Compound  Space group  System  Method  Result  experiment
1T-Se2Ti  -  -  PBE+rVV10L  density of states within about 0.2 eV of the Fermi level 0.315 states/eV per atom; mean Fermi velocity 4.237 10⁵ m/s  -
ReSSe  P-3m1  2D form, 2 monolayers  DFT-LDA  density of states within about 0.2 eV of the Fermi level 0.609 states/eV per atom  -
hcp Ni  -  -  DFT (PBEsol)  density of states within about 0.2 eV of the Fermi level 1.965 states/eV per atom; spin polarisation near the Fermi level -82.56 %; largest spin moment on one atom 0.652 μB  Ni (fcc, Fm-3m): ordered moment 0.6 μB (for Ni, 0 K, neutron diffraction)
PdPtSi2  Pmn2_1  -  DFT (PBE)  density of states within about 0.2 eV of the Fermi level 0.245 states/eV per atom  -